First-principles data

With r²SCANh, we obtain for Cd5S2Se2Te (space group I-4m2) (-4.5% [001] uniaxial strain, lateral dimensions fixed) a computed band gap of 1.70 eV.

Calculations on ZrSiO4 (space group I4_1/amd) (-0.75% strain applied along the [001] axis) with DFT-PBEsol yield a mean lateral strain ε_lat of 0.237 %.

With DFT-r2SCAN, we obtain for a 2D form of In2SeS a computed smallest valence-to-conduction band gap at the same k-point of 2.141 eV.

With rSCAN, we obtain for HfTiB2 (space group Pmc2_1) (+2% strain applied along the [100] axis) a density of states within about 0.2 eV of the Fermi energy of 0.448 states/eV per atom.

With DFT-PBE, we obtain for Ta2WCN2 (space group Amm2) (-3% strain applied along the [010] axis) an a-axis length of 2.914 Å, a unit-cell parameter b of 8.911 Å, a c-axis length of 5.254 Å, a density of 14.26 g cm⁻³, an average nearest-neighbor distance of 2.057 Å and a shortest Ta nearest-neighbour distance of 2.168 Å.

With DFT-r2SCAN, we obtain for VFeN2 (space group P-4m2) (-3% strain applied along the [100] axis) a density of states within about 0.2 eV of the Fermi energy of 0.751 states/eV per atom, a ⟨vF⟩ of 2.306 10⁵ m/s, a spin polarisation of the electronic states near the Fermi level of -33.89 % and a maximum site-projected spin moment of 2.392 Bohr magnetons.

With DFT-r2SCAN, we obtain for PtNiGe2 (space group Pmn2_1) ((001) plane strained biaxially by +0.5%) a cell volume per atom of 15.0 Å^3/atom.

With PBE+D3(BJ), we obtain for SF4 (space group P2_12_12_1) a cell volume per atom of 15.7 Å^3/atom.

Calculations on WMoZn12 (space group R-3m) with MACE-MPA-0 (machine-learned potential) yield a lowest optical phonon frequency at Γ (imaginary shown as negative) of 61.16 1/cm.

Calculations on Ta2NbN3 (space group R32) (+1.6% biaxial strain in the (10-10) plane, other dimensions held) with SevenNet-l3i5 (machine-learned potential) yield an elastic strain energy of 14.48 meV atom⁻¹ and an average of the two in-plane principal stresses (tension taken as positive) of 12.84 GPa.

Calculations on PtNiGe3 (space group P3m1) with DFT (LDA) yield a density of states within about 0.2 eV of the Fermi energy of 0.477 states/eV per atom.

Calculations on Sn (space group P4/nmm) (-1% uniaxial strain along [001]) with DFT (LDA) (remark: doubtful) yield a computed band gap of 0.00 eV. Measurements on unstrained Sn (α) find a band gap of 0.0 eV (0 K, direct).